DFT results

Calculations on a gain peak (mostly the wag of NH2 bonded to Mo and Si) in the infrared difference spectrum (after less before, reacting groups only, field normal to the surface, 20 cm-1 line width) of the step Mo(CO)6 → Mo(CO)5* + CO on β-Si3N4(0001) with 6.0 NH2 and 6.0 NH per nm² (1.5 nm² cell) with r²SCAN+rVV10 (remark: not checked against measurements; the product may have lower forms) yield an IR intensity gained per cell (single-line equivalent at equal height) of 48 km/mol.

With r²SCAN+rVV10, we obtain for a gain peak (mostly the O-H stretch of hydrogen-bonded OH bonded to Si; the lower in wavenumber of 2 such) in the infrared difference spectrum (after less before, reacting groups only, field normal to the surface, 20 cm-1 line width) of the step O-H* + Hf(NEtMe)4 → O-Hf(NEtMe)3* + HNEtMe on amorphous SiO2 with 4.1 OH per nm² (1.5 nm² cell) (remark: not checked against measurements; one small patch, and a learned potential made the glass; the product may have lower forms) an IR intensity gained per cell (single-line equivalent at equal height) of 370 km/mol.